DFT results

r2SCAN meta-GGA gives a carbon-for-oxygen substitution neighboring hydrogen in an interstitial position in monoclinic zirconium oxide [P21/c] (charge +1, on the O site with 3 Zr at 2.05 to 2.16 Å, atom: Zr with 6 O at 2.08 to 2.23 Å and 1 C at 2.20 Å, 2.2 Å from the defect) a Bader charge of Zr (ground state) of 2.50 e and a change in the Bader charge of Zr (from the perfect crystal) of -0.16 e.